r2SCAN molecular dynamics gives a primary knock-on silicon atom in Si (space group Fd-3m, #227) (T = 0 K, 144 atoms, CN = 4 (Si), initial velocity along [0.72 1 0.27], 24° off the PKA→bonded neighbor vector, impact parameter b = 1.0 Å to Si 2.1 Å ahead) (remark: not checked against measurements; may be too low, as the damage wasn't relaxed) a threshold displacement energy (for any lasting damage) of 19.7 eV and a threshold displacement energy (for a Frenkel pair, not necessarily of the struck atom) of 19.7 eV.